Simulation summary

With TASK on r2SCAN geometries, we obtain for Ge-substituted R3m InGaZnO₄ (Zn-site fraction 6.25%, dopant density 7.7×10²⁰ cm⁻³) (crystalline, separate Ga and Zn layers, periodic dopants (q = 0), undoped r2SCAN cell, w/o SOC) (remark: not checked against measurements) an impurity scattering potential for electrons (rms matrix element times cell volume) at q = 0.60 Å⁻¹ and 1.09 eV from the conduction band edge of 82 eV Å³.

Calculations on SiGe (F-43m) with C on 1.56% of the Ge sites (3.7×10²⁰ cm⁻³) (ordered alloy, periodic array of neutral dopants, at the undoped r2SCAN lattice, no spin-orbit coupling) with LAK on r2SCAN geometries (remark: not checked against measurements) yield an impurity scattering potential for electrons (rms matrix element times cell volume) at q = 0.57 Å⁻¹ and 0.04 eV from the conduction band edge of 56 eV Å³.

With HSE06 on r2SCAN geometries, we obtain for Hf-substituted InGaZnO₄ (R3m, 11.1% of the In sublattice, 1.4×10²¹ cm⁻³) (gallium and zinc occupying different crystal layers, neutral dopant superlattice, r2SCAN cell parameters of the undoped host, site symmetry m (Cs), SOC excluded) (remark: not checked against measurements; another form is close in energy, and other methods may prefer it) an impurity scattering potential for electrons (rms matrix element times cell volume) at q = 0.73 Å⁻¹ and 1.51 eV from the conduction band edge of 43 eV Å³.

Calculations on InAs (F-43m) with Sn on 3.12% of the In sites (5.6×10²⁰ cm⁻³) (periodic array of neutral dopants, at the undoped r2SCAN+rVV10 lattice, no spin-orbit coupling) with TASK on r2SCAN geometries (remark: not checked against measurements) yield an impurity scattering potential for electrons (rms matrix element times cell volume) at q = 0.90 Å⁻¹ and 1.27 eV from the conduction band edge of 200 eV Å³.